With B1WC, we obtain for AlInO3 (P63/mmc) a calculated band gap of 2.71 eV.
With r2SCAN meta-GGA, we obtain for Pd2AgSn (P4/mmm) a volume of 17.0 Å³/atom.
With PET-OMAD-S (machine-learned potential), we obtain for K3SSe3Ta (#8) a lowest optical phonon at the zone centre (negative if imaginary) of 41.85 cm⁻¹.
Calculations on Ag2Br6CdSn (#146) with AM05 yield an energy of formation of -0.70 eV/atom.
Calculations on orthorhombic CsSnBr3 (Pnma) with DFT (PBEsol) yield an energy of formation of -1.35 eV/atom.
With DFT (PBEsol), we obtain for S2TeZn3 (#24) a hole mass (harmonic mean over directions) of 0.512 m_e, a shear modulus (Hill average) of 33.92 GPa, a Young's modulus (Hill average) of 88.11 GPa, a Poisson's ratio (Hill average) of 0.299 and a longitudinal speed of sound in a polycrystal of 4.657 km/s.
Calculations on PbSe2 (I4/mcm) (+1.5% biaxial strain in the (001) plane) with GFN1-xTB (tight binding) (remark: without LO-TO splitting) yield a top optical phonon of 296 cm-1.
With DFT-LDA, we obtain for HfSe6SnZr (#149) (remark: doubtful: it includes the strain energy of another functional's geometry) an energy of formation of -0.93 eV/atom.
With PET-MAD-S 1.6 (machine-learned potential), we obtain for CdGaPSe (#160) a volume of 24.0 Å³/atom.
Experiment gives unstrained AlCo2Mn (L2_1 Heusler, Fm-3m) a saturation moment per atom of 1.01 μB. Calculations on AlCo2Mn (#225) (+1.6% biaxial strain in the (001) plane, other dimensions held) with r2SCAN meta-GGA yield a net moment of 1.06 μB/atom.
Calculations on AsGa2InP2 (#1) with HSE06 hybrid DFT yield a volume of 22.9 Å³/atom.
With DFT (PBEsol), we obtain for Ag2AlCl6Na (#146) a mean electron mass of 0.33 m_e.
Calculations on AgMgSr2 (#160) with HSE06 hybrid DFT yield an energy of formation of -0.11 eV/atom.
Calculations on BaCaAsBr (R-3m) with DFT (PBEsol) yield a lowest optical phonon at the zone centre (negative if imaginary) of 46.91 cm⁻¹, a mean electronic relative permittivity of 5.563, a mean lattice thermal conductivity at 300 K of 0.897 W/(m K), a lattice thermal conductivity across the c axis at 300 K of 0.909 W/(m K), a lattice thermal conductivity along the c axis at 300 K of 0.873 W/(m K) and a mean lattice thermal conductivity at 300 K with a single isotope of each element of 0.899 W/(m K).
Calculations on HfWSe2Te2 (P3m1) with rVV10 (remark: without LO-TO splitting) yield a top optical phonon of 242 cm-1.
Calculations on BeHg3S4 (I-42m) (-1% biaxial strain in the (001) plane) with r2SCAN meta-GGA yield a volume of 22.3 Å³/atom.